Calculated properties

Re3Ti (Immm, #71) by r2SCAN => bulk modulus 315 GPa
Cu2ZnSiTe2S2 (C2) by r²SCAN+rVV10 => bulk modulus 73 GPa
Ti6CrCo5 (Cmmm) by r2SCAN => bulk modulus 161 GPa
Ba3Sn2 (R-3, #148) by r2SCAN => bulk modulus 20 GPa
H3S6Se2Ta4 (P-6m2, #187) by r2SCAN => bulk modulus 42 GPa
CdCu2S3SiTe (Cm, #8) by r2SCAN => bulk modulus 71 GPa
ScTe (Fm-3m, #225) by r2SCAN => bulk modulus 68 GPa
O2Sc5 (C2/m, #12) by r²SCAN+rVV10 => bulk modulus 95 GPa
Sc3Ni2Al4 (P-6) by r2SCAN => bulk modulus 106 GPa
Ga2MgRu (Cmcm, #63) by r2SCAN => bulk modulus 98 GPa
InNSc2 (P6_3/mmc, #194) by PBEsol => bulk modulus 108 GPa
Cs2HfO3 (Cmcm, #63) by r²SCAN+rVV10 => bulk modulus 52 GPa
Er3Pd8Sb4 (Fm-3m) by r2SCAN => bulk modulus 129 GPa
Ga14AlWO24 (P1) by r2SCAN => bulk modulus 179 GPa
Ag2Ga (P-62m, #189) by r²SCAN+rVV10 => bulk modulus 105 GPa
Ag4In8Sr (I4/mmm, #139) by r2SCAN => bulk modulus 58 GPa
BaCuSe3Y (Cmcm, #63) by r2SCAN => bulk modulus 50 GPa
InMg3 (R-3m, #166) by r²SCAN+rVV10 => bulk modulus 46 GPa
GaRhY2 (Fm-3m, #225) by r²SCAN+rVV10 => bulk modulus 95 GPa
Pd4SbSn (Pnma, #62) by r2SCAN => bulk modulus 141 GPa
MgPt6Al8 (R-3) by r2SCAN => bulk modulus 157 GPa
N3ReSr2 (C2/c, #15) by r2SCAN => bulk modulus 108 GPa
AlMgPt2 (P4/mmm, #123) by r2SCAN => bulk modulus 160 GPa
Sr2CuFeO6 (Fm-3m) by r2SCAN => bulk modulus 158 GPa